## hexagonal LuIr [P6₃/mmc, no. 194], uniaxial [0001] strain of -1.2%
DFT (LDA) results
density of states within about 0.2 eV of the Fermi energy: 0.973 states/eV per atom
Fermi-surface average of vF: 3.715 10⁵ m/s

## monoclinic Rb₂KInI₃Br [Pm, no. 6]
PET-OMat-S (machine-learned potential) results
polycrystalline transverse sound velocity: 1.216 km/s
ΘD (elastic): 112.0 K